DFT results

According to rev-vdW-DF2, the elementary step C₂H₄* → 2CH₂* on the Ir(100) surface (remark: this method missed its lab check) has an activation barrier from the adsorbed reactant of 1.13 eV and an energy of the transition state relative to the gas-phase reactant of -0.55 eV.

According to rev-vdW-DF2, *HCOOH → *HCOO + *H on CH₂CHCH₂*-precovered Rh(111), 3.0 CH₂CHCH₂* nm⁻² (1.01 nm² surface supercell) (remark: this method missed its lab check on clean surfaces' barriers) has an activation barrier from the adsorbed reactant of 0.18 eV, a reverse activation barrier from the separately adsorbed products of 0.98 eV and an energy of the transition state less that on the clean surface, both relative to the gas of -0.10 eV.

According to RPBE//rev-vdW-DF2, the reaction Ru(tmm)(CO)3* → Ru(CO)3* + tmm* on Ru(10-15) precovered with 2.4 tmm per nm² (1.69 nm² cell, tmm: trimethylenemethane) (remark: a ligand is bound by another atom than usual; the barrier may be far too high, as the path may not begin at the reactant's lowest pose; the reactant is unbound in this method, so this means little) has an activation barrier from the adsorbed reactant of 0.65 eV.

At the RPBE//rev-vdW-DF2 level, the reaction CH3CH2OH* → CH3CH2O* + H* on Mo(110) precovered with 5.3 I per nm² (1.12 nm² cell) (remark: the layer rearranges into a higher form than its reference, and a lower one may exist; the reactant is unbound in this method, so this means little) shows an activation barrier from the adsorbed reactant of 0.59 eV.